{"compound": "NH_ads + O_ads -> OH_ads + N_ads on CoSi(100) (mixed Co/Si-terminated)", "method": "RPBE//rev-vdW-DF2", "activation barrier with respect to the separately adsorbed reactants [eV]": 0.98}
{"compound": "amorphous In-Ga-Zn oxide (In:Ga:Zn = 1:3:6)", "system": "O atom (of a hydroxyl; neighbours Zn at 1.99 Å (which has 5 O), Zn at 2.00 Å (5 O), Ga at 2.21 Å (5 O); H at 0.989 Å; 0.99 Å from the defect) at interstitial H (charge -1; as a hydroxyl; nearest metals Zn at 2.4 Å, Zn at 2.4 Å, Zn at 2.6 Å, Ga at 2.7 Å and Ga at 2.8 Å)", "method": "LAK on r²SCAN geometries", "remark": "such values missed their lab check; a learned potential made the glass; metals trap two of the electrons, and in HSE06 such forms are almost never as stable as charge +1; includes a lasting rearrangement of the glass; the sign means little, as η is near 1", "¹⁷O quadrupole coupling constant (C_Q) [MHz]": -4.45, "EFG asymmetry parameter η": 0.82}
{"compound": "Si–N bond cleavage in Si(CH3)2(NH2)-NHSiH3 (a cluster model of SiCN) by HF together with H3O⁺ in aqueous solution", "system": "3 extra explicit H2O, [preassociated etchant] = 1 M, associative mechanism", "method": "r²SCAN-D4/SMD//B3LYP-D4", "remark": "this method missed its lab check; ωB97M-V's Si-N barriers are far below those from measured etch rates", "effective activation Gibbs energy at 25 °C (maximum rise above the lowest preceding minimum, reactants included) [kJ/mol]": 23.9, "log10(k_Eyring/s⁻¹) per bond at 25 °C with 1 mol/L pre-associated etchant": 8.6}
{"compound": "B- and P-doped silica glass with B:P:Si = 3:2:14 (simulated as Si28B6P4O75)", "system": "one Ne atom, bottleneck in one cell, ring of 4 Si + 1 B + 2 P + 7 O, center 2.02 Å from the closest atom of the pristine glass, closest contact d(Ne–O) = 2.41 Å", "method": "r²SCAN on r²SCAN+rVV10 geometries", "remark": "not checked against measurements; the glass is a bond-switching model; the top is approximate, as no saddle converged", "activation energy for permeation, from the gas phase to the top of the easiest path through the glass [eV]": 0.60, "diffusion barrier (highest point on the lowest-barrier path through the glass, relative to the lowest-energy site) [eV]": 0.67}
{"compound": "amorphous phase of In-Ga-Zn-O with 2:1:1 cation stoichiometry", "system": "In atom (bonded to 6 O; 3.93 Å from the defect) at interstitial H (charge +1; as a hydroxyl; nearest metals In at 2.6 Å, In at 2.7 Å, In at 2.7 Å, Zn at 2.8 Å and Ga at 3.2 Å)", "method": "HSE06 on r²SCAN geometries", "remark": "such values missed their lab check, which had only other elements; a learned potential made the glass", "¹¹⁵In nuclear quadrupole coupling constant (C_Q) [MHz]": 211}
{"compound": "bare Ru(0001) surface", "system": "reaction Hf(MeCp)2Me(OMe) → C14H19HfO* + H* (by C-H scission; Hf(MeCp)2Me(OMe) = methoxo(methyl)bis(methylcyclopentadienyl)hafnium) at a full inhibitor layer of trimethoxy(propyl)silane (bound by Si(nPr)(OMe)3 → SiC6H15O3* + ½ H2; 1.9 per nm²), 1.57 nm² supercell, gas pressure 10 Pa", "method": "transition-state theory on r²SCAN+rVV10", "remark": "not checked against measurements; a product has no bond to the surface, and might desorb; assumes that the H is carried off; with estimated vibrations", "base-10 logarithm of the per-site net rate in s⁻¹ at 150 °C, assuming no competing reactions": -18.6, "base-10 logarithm of the per-site net rate in s⁻¹ at 250 °C, assuming no competing reactions": -15.9, "base-10 logarithm of the per-site net rate in s⁻¹ at 350 °C, assuming no competing reactions": -14.0}
{"compound": "amorphous InGaZnO4", "system": "Zn atom (bonded to 4 O; 3.78 Å from the defect) at an O vacancy (charge 0; the missing O was bonded to 2 In, 1 Ga and 1 Zn; nearest metals In at 1.9 Å, Zn at 2.0 Å, Ga at 2.0 Å, In at 2.1 Å and Zn at 3.3 Å)", "method": "r2SCAN", "remark": "not checked against measurements; a learned potential made the glass; with the core hole its sign may differ", "ΔE_B(Zn 1s, initial state) with respect to the pristine-film Zn average [eV]": 0.25, "Zn 1s BE shift (initial state only, same atom, defective minus pristine) [eV]": 0.15}
{"compound": "paired La_Hf and V_O at the 180° DW on (100) in o-HfO2 (Pca2_1)", "system": "DW with no tetragonal-mode reversal or polar-layer shift, charge state +1, complex at (0.5, 0, 0.5) and (0.25, -0.25, 0.75) of the nonpolar parent, 3-coordinate O site, 51 Å² of DW per complex", "method": "HSE06 on r²SCAN+rVV10 geometries", "remark": "not checked against measurements; the defect's form is only metastable; uncorrected for its images' field, which can attract the wall; the defect changes its form as the wall passes", "magnitude of ΔE between the domains on either side of the wall [eV]": 0.427}